First-principles data

DFT (PBE) predicts that substitutional carbon on the nitrogen site (site 3 of 4) in In5ScN6 (R3) (1 in 12) has a M_tot per cell of 1 Bohr magnetons and a maximum atom-resolved spin moment of 0.662 Bohr magnetons. AM05 predicts that a neutral chlorine monovacancy in Ca3AsCl3 (Pm-3m) (28-atom cell) has a M_tot per cell of 0.999 Bohr magnetons and a maximum atom-resolved spin moment of 0.065 Bohr magnetons. WC gives a neutral fluorine monovacancy (site 2 of 3) in InBF4 (Pnma) (24-atom cell) a M_tot per cell of 1 Bohr magnetons and a maximum atom-resolved spin moment of 0.478 Bohr magnetons. DFT-LDA predicts that substitutional antimony on the sulfur site (next to 1 S and 1 Se) in SeS (P2) (8.33% Sb) (remark: doubtful) has a M_tot per cell of 0.000 Bohr magnetons and a maximum atom-resolved spin moment of 0.000 Bohr magnetons. DFT (PBE) predicts that substitutional chlorine on the oxygen site in cubic MgO2 (12.5% Cl) has a M_tot per cell of 1 Bohr magnetons and a maximum atom-resolved spin moment of 0.493 Bohr magnetons. AM05 predicts that substitutional indium on the magnesium site in ZnMgSi2O6 (R3) (1 in 4) (remark: doubtful) has a M_tot per cell of 0.414 Bohr magnetons and a maximum atom-resolved spin moment of 0.148 Bohr magnetons. WC predicts that a neutral indium monovacancy (site 2 of 2) in Al2GaIn2P5 (Cm) (30-atom cell) (remark: doubtful) has a M_tot per cell of 0.407 Bohr magnetons and a maximum atom-resolved spin moment of 0.075 Bohr magnetons. r2SCAN meta-GGA gives a neutral antimony monovacancy in hexagonal Na3Sb (P63/mmc) (24-atom cell) a M_tot per cell of 1 Bohr magnetons and a maximum atom-resolved spin moment of 0.016 Bohr magnetons. DFT (PBE) gives substitutional fluorine on the oxygen site (site 2 of 3) in PdLi2P2O7 (Imma) (1 in 14) a M_tot per cell of 1 Bohr magnetons and a maximum atom-resolved spin moment of 0.621 Bohr magnetons. DFT (PBE) gives substitutional manganese on the bismuth site (site 1 of 3) in a sheet of Bi3SbTe6 (1 in 6) a M_tot per cell of 4 Bohr magnetons and a maximum atom-resolved spin moment of 3.797 Bohr magnetons. mBJ gives substitutional vanadium on the hafnium site (4-fold site) in SnHf2SiO8 (I-4m2) (1 in 4) a M_tot per cell of 1 Bohr magnetons and a maximum atom-resolved spin moment of 1.080 Bohr magnetons. DFT (PBEsol) predicts that Sb substituting for Se (site 1 of 3) in Al2Se3 (Cc) (5.56% Sb) (remark: doubtful) has a M_tot per cell of 0.332 Bohr magnetons and a maximum atom-resolved spin moment of 0.095 Bohr magnetons. DFT (PBE) predicts that substitutional copper on the zinc site in AlZnScO4 (R3m) (1 in 4) has a M_tot per cell of 1 Bohr magnetons and a maximum atom-resolved spin moment of 0.621 Bohr magnetons. DFT-LDA gives Sn substituting for P (site 1 of 2) in Al5P2As2Sb (Imm2) (1 in 6) (remark: doubtful) a M_tot per cell of 0.315 Bohr magnetons and a maximum atom-resolved spin moment of 0.027 Bohr magnetons. AM05 predicts that substitutional germanium on the indium site in CuPt-ordered In0.5Al0.5P (R3m) (1 in 7) (remark: doubtful) has a M_tot per cell of 0.405 Bohr magnetons and a maximum atom-resolved spin moment of 0.055 Bohr magnetons. r2SCAN meta-GGA predicts that substitutional oxygen on the nitrogen site in willemite-II Si3N4 (1 in 16) (remark: doubtful) has a M_tot per cell of 0.343 Bohr magnetons and a maximum atom-resolved spin moment of 0.020 Bohr magnetons.